DFT results

Bi3LaO4Br4 (Amm2, #38)
functional: r2SCAN+rVV10
density: 7.56 g/cm³
energy above competing phases: 4 meV/atom
cohesive energy: 4.23 eV/atom

Ta40Ge24C (Imm2, #44), without spin polarization
functional: r2SCAN
density: 14.01 g/cm³
cohesive energy: 6.81 eV/atom
states at Fermi level: 0.423 per eV per atom

anhydrite (calcium sulfate)
functional: r2SCAN+rVV10
density: 3.02 g/cm³
energy above competing phases: -272 meV/atom
cohesive energy: 5.23 eV/atom
measured: density 2.96 g/cm³ (CaSO4 II (anhydrite)), cohesive energy 2887.8 kJ/mol (298 K, enthalpy of atomisation at 298.15 K)

Y4Na5Si4O16F (I-4, #82)
functional: r2SCAN
density: 3.95 g/cm³
energy above competing phases: 5 meV/atom
cohesive energy: 6.08 eV/atom